| Crystal | System | Theory | Remark | Quadrupole coupling constant C_Q of ¹¹⁵In [MHz] |
|---|---|---|---|---|
| InGaZnO₄ (amorphous, quench rate = 3 K/ps) | In atom (bonded to 6 O at 2.13 to 2.40 Å), defect-free, melt-quenched sample 1 | r2SCAN with semicore states | such values missed their lab check, which had only other elements; a learned potential made the glass | 160 |